{"compound": "TaMoN2", "space_group": "P-6", "system": "Nb substituting for Ta (6-fold site), 16.7% Nb", "method": "revPBE", "density of states within about 0.4 eV of the Fermi level [states/eV per atom]": 0.513}
{"compound": "CaIrO3", "space_group": "Cmcm, #63", "method": "DFT (r2SCAN)", "density of states within about 0.4 eV of the Fermi level [states/eV per atom]": 0.308, "spin polarisation near the Fermi level [%]": -44.03}